{"formula": "thermal ALD of ScSi on Sc/Si-terminated ScSi(010) (axes c < a < b) from Sc(Me-amd)3, then SiH4, then H2", "case": "doses: 10 Pa for 2 s then 100 Pa for 10 s then 100 Pa for 10 s, with 5 s purges, Me-amd: N,N'-dimethylacetamidinate", "xc": "a mean-field microkinetic model on optB88-vdW//rev-vdW-DF2 (worse than guessing on published processes)", "remark": "this model missed its lab check; the model has no silicide that is richer in Si; the model has no sink for the precursor's carbon, so any that stays limits growth; saturation is unsure, as dense layers rebuild the surface; no growth of ScSi, with solid SiC favoured; that may be false, as this functional puts deposition too far uphill; not yet steady", "net per-cycle Sc growth at 400 °C [atoms/nm²]": 0.019}